First-principles data

- Si2 Ti1 (space group Cmcm, No. 63), V_Ti–He complex, He adjacent to 10 Si: RPBE on rescaled r2SCAN geometries (remark: not checked against measurements) ZPE-uncorrected E_bind(He_i–vacancy) with attraction taken as positive 2.72 eV, energy released when the vacancy captures an interstitial He atom (positive if exothermic, with r²SCAN zero-point correction) 2.75 eV
- Co1 Si2 (space group Fm-3m, No. 225), V_Co–He complex, He coordination: 8 Si + 5 Co: r2SCAN (remark: not checked against measurements; a site further from the vacancy may bind it more) ZPE-uncorrected E_bind(He_i–vacancy) with attraction taken as positive -0.03 eV, interstitial He–vacancy binding energy including zero-point energy (positive = attractive) -0.03 eV
- C1 W1 (space group P-6m2, No. 187), V_C–He complex, He coordination: 4 W + 1 C: RPBE on rescaled r2SCAN geometries (remark: not checked against measurements) ZPE-uncorrected E_bind(He_i–vacancy) with attraction taken as positive 1.55 eV, energy released when the vacancy captures an interstitial He atom (positive if exothermic, with r²SCAN zero-point correction) 1.59 eV
- O2 Ru1 (space group P4_2/mnm, No. 136), V_O–He complex, He coordination: 3 Ru + 1 O: PBEsol on rescaled r2SCAN geometries (remark: not checked against measurements; run without spin, though r2SCAN would give the crystal moments; it has a very soft mode at the vacancy, so its vibrations are rough) energy released when the vacancy captures an interstitial He atom (positive if exothermic, with r²SCAN zero-point correction) 1.21 eV